Simulation summary

HSE06 predicts that PdRb₂SeS (space group C2/m) has a bulk modulus of 31 GPa.
PBEsol gives Al₄AsBi₃ (space group R3m) a bulk modulus of 48 GPa.
PBEsol gives Ba₄SbICl₄ (space group Cm) a bulk modulus of 26 GPa.
LDA predicts that Sr2AgO4 (space group I4/mmm) has a bulk modulus of 126 GPa.
MACE-MPA-0 (machine-learned potential) predicts that Al₂Au₂MgBa (space group P3̄m1) has a bulk modulus of 56 GPa.
PBEsol predicts that Cu₂LaSi (space group R3̄m) has a bulk modulus of 97 GPa.
PBEsol gives IrCsS₂ (space group R3m) a bulk modulus of 78 GPa.
PET-OMat-S (machine-learned potential) predicts that Cu₂NiLa (space group R3m) has a bulk modulus of 79 GPa.
HSE06 gives SnW₂P (space group P4mm) a bulk modulus of 181 GPa.
MACE-MPA-0 (machine-learned potential) predicts that RuLiAs (space group P6̄2m) has a bulk modulus of 100 GPa.
PET-OMAD-S (machine-learned potential) gives Sr2PtTeO6 (space group C2/m) a bulk modulus of 118 GPa.
SevenNet-0 (machine-learned potential) gives SnRh₃ (space group Pm3̄m) a bulk modulus of 198 GPa.